At the r2SCAN level, Be2(BO3)F(10-14) surface in #167 shows a surface energy of 0.79 J/m².
According to r2SCAN+rVV10, PdAuTl3 in #156 has a shear modulus of 10 GPa and a Young's modulus of 30 GPa.